DFT results

Q: What does rev-vdW-DF2 give for CCHC(O)CHC adsorbed on Rh(211)?
A: The shortest adsorbate-to-substrate C–Rh bond distance is 2.00 Å, the d_max(C-C) within the adsorbate is 1.51 Å, the length of the C–H bond in the adsorbed state is 1.10 Å and the length of the C–O bond in the adsorbed state is 1.23 Å.